First-principles data

compound	symmetry	method	absorption cross section per unit volume of a small sphere in water from 400 to 700 nm [μm²/μm³]	absorption cross section per unit volume of a small sphere in water from 700 to 1350 nm [μm²/μm³]
Mn₂AsTe₂	R3̄m, no. 166	r2SCAN+rVV10	24	6.6
Ag₄Si	P4̄2₁c, no. 114	r²SCAN	11	2.5
La₃SnO	C2/m, no. 12	r2SCAN+rVV10	20	6.7
YbMg₂Sb₂	P3̄m1, no. 164	r2SCAN+rVV10	3.2	1.9
SrPd4Au8	I4/mmm	r²SCAN	21	6.1
TiTaMnRu	P4mm, no. 99	r²SCAN	6.8	2.6
Sc₅NiZn₄	P4/mmm, no. 123	r²SCAN	18	9.1
Sr₂Pd₄GeBi₃	P4̄m2, no. 115	r²SCAN	30	5.9